First-principles data

cubic zinc rhodate (Fd-3m); r²SCAN; r2SCAN electronic dielectric constant 7.19
orthorhombic trisodium orthoborate (Imm2); PBEsol; calculated band gap 2.89 eV
orthorhombic diindium trisulfide (Pbcn); r2SCAN, of the electrons alone, at long wavelengths; double refraction 0.047; refractive index 2.892; vs observed: In2S3 (γ, P-3m1): refractive index 3.06 (300 K, As-doped)
rhombohedral Ca$_{3}$Co(CN)$_{3}$ (R-3c); r²SCAN; calculated band gap 0.29 eV